GGA-PBEsol run on Zr8Al4CN3 (space group P-3m1), on the lattice of Ti8Al4CN3 finished: DOS near E_F (about ±0.4 eV) = 0.470 states/eV per atom
GGA-PBE run on La4Al3FeO12 (space group Im-3m) (remark: doubtful) finished: DOS near E_F (about ±0.4 eV) = 0.192 states/eV per atom, spin polarization near the Fermi level = -99.30 %